crystal	space group	case	method	remark	result
NaCd2AlSe3S	Cm	-	MACE-MPA-0 (machine-learned potential)	-	volume per atom 28 Å³ per atom
TaV$_2$C$_2$	#166	on the lattice of HfV2C2	r2SCAN-L	-	mean density of states in a window of roughly ±0.2 eV centred on E$_F$ 0.591 states/eV per atom
Ti$_4$InGeN$_2$	#187	-	PET-OMat-S (machine-learned potential)	-	second-order elastic constant C$_{44}$ 102.5 GPa; Poisson's ratio ν$_H$ in the Hill approximation 0.258; longitudinal wave velocity of the polycrystalline aggregate 6.436 km s⁻¹; aggregate shear-wave velocity V$_S$ 3.675 km s⁻¹; θ$_D$^el 507.5 K
AgCd$_2$GaSe$_4$	#121	-	r²SCAN	-	volume per atom 27 Å³ per atom
SrAuSi	#187	-	HSEsol	-	incompressibility 69 GPa
Mg$_5$Y$_3$	#139	on the lattice of Mg5Sc3	GGA-PBEsol	-	mean density of states in a window of roughly ±0.2 eV centred on E$_F$ 0.772 states/eV per atom
ordered GdMnSi$_{2.5}$Ge$_{0.5}$	#38	-	PET-OMat-S (machine-learned potential)	without LO-TO splitting	highest phonon wavenumber at q = 0 (without LO–TO splitting) 433 cm^-1
YCu$_2$Al$_3$	#191	-	GGA-PBEsol	-	mean density of states in a window of roughly ±0.2 eV centred on E$_F$ 0.262 states/eV per atom; Hill-averaged shear modulus G$_H$ 74.35 GPa; E$_{Hill}$ 181.2 GPa; second-order elastic constant C$_{11}$ 190.4 GPa; second-order elastic constant C$_{12}$ 55.67 GPa; second-order elastic constant C$_{13}$ 64.58 GPa
Ca$_2$ScTaO$_6$	#148	-	r²SCAN	without LO-TO splitting	highest phonon wavenumber at q = 0 (without LO–TO splitting) 834 cm^-1
Nb$_{10}$SnPb	#12	-1.5% uniaxial strain along [100]	PET-OMAD-S (machine-learned potential)	-	minimum optical phonon frequency ω$_{min}$ at the Γ point (imaginary modes negative) 69.61 cm^-1
Co$_2$Al$_3$	#164	-	optB88-vdW	-	heat of formation -0.5 eV per atom
LaRu$_2$Si$_2$N	#139	-	r²SCAN	-	ρ$_{0λ}$ along c 40.31 10⁻¹⁶ Ω m²
Mo2BP	P63/mmc	-	r²SCAN	-	volume per atom 13 Å³ per atom
Lu5In	P4/mmm	on the lattice of Y5In	GGA-PBEsol	-	mean distance to the closest neighbouring atom 3.392 Å; mean distance between the lutetium site and the 12 closest atoms 3.486 Å
TiMoNi	#107	-	r²SCAN	-	electron-phonon resistivity at 300 K 33 uOhm cm
purple gold (AuAl$_2$)	-	-1% biaxial strain in the (111) plane	EAM (force field)	-	energy relative to the unstrained structure -3.689 meV atom⁻¹; average in-plane stress (tensile positive) 2.137 GPa